Crystal & Space group & Theory & Result \\
\hline
LaRh2Al3 & P6/mmm & DFT-r2SCAN & computed band gap 0.00 eV \\
monoclinic C$_{20}$H$_{14}$S$_2$ & No. 14 & r²SCAN+rVV10 & nearest neighbours (C–H) 1.08 Å; nearest neighbours (C–C) 1.35 Å; nearest neighbours (C–S) 1.75 Å \\
LiV2O5 & Pnma & DFT-HSE06 & computed band gap 2.22 eV \\
MgMnV2O6 & Cm & r²SCAN+U & formation energy -2.46 eV/atom \\